First-principles data

compound  case  theory  remark  result
2×1-reconstructed Si(100) with each dimer atom terminated by one H  reaction Si-H* + ZrCl4 → Si-ZrCl3* + HCl (ligand exchange on a hydrogen-ended surface), cell cross-section 1.18 nm² parallel to the surface  ωB97M-V//r²SCAN+rVV10  not checked against measurements  Ea from the adsorbed state 1.79 eV; apparent barrier referenced to separated reactants 1.20 eV; backward barrier from the adsorbed products 0.26 eV; Ea,overall incl. desorption (largest energy increase from any state to a later one) 1.96 eV
methylated a-SiO2 (SiOCH model) with 2.8 Si-CH3 and 1.4 OH per nm²  reaction OH* + MeSH → SMe* + H2O (MeSH = methanethiol), cell footprint 1.45 nm²  rev-vdW-DF2//r²SCAN+rVV10  r2SCAN+rVV10 missed its lab check on barriers; one patch of a glass that a learned potential made; the slab may have a lower form  activation barrier relative to the adsorbed state 1.57 eV; transition-state energy referenced to the reactants at infinite separation 1.02 eV
amorphous Al2O3 with 7.2×10¹⁴ OH/cm²  reaction O-H* + HfCpCl3 → O-HfCl3* + CpH (HfCpCl3 = trichloro(cyclopentadienyl)hafnium), cell footprint 1.11 nm²  rev-vdW-DF2//r²SCAN+rVV10  r2SCAN+rVV10 missed its lab check on barriers; a higher saddle may lie on the way; includes a surface proton's move; one patch of a glass that a learned potential made; other bonds change too; the slab has a lower form  activation barrier relative to the adsorbed state 1.07 eV
amorphous HfO2 with 6.7×10¹⁴ OH/cm²  reaction O-H* + Ru(EtCp)(dmpd) → O-Ru(dmpd)* + EtCpH (Ru(EtCp)(dmpd) = (2,4-dimethylpentadienyl)(ethylcyclopentadienyl)ruthenium), cell footprint 1.19 nm²  optB88-vdW//r²SCAN+rVV10  r2SCAN+rVV10 missed its lab check on barriers; crowded by its periodic images; one patch of a glass that a learned potential made  activation barrier relative to the adsorbed state 1.94 eV; transition-state energy referenced to the reactants at infinite separation 0.45 eV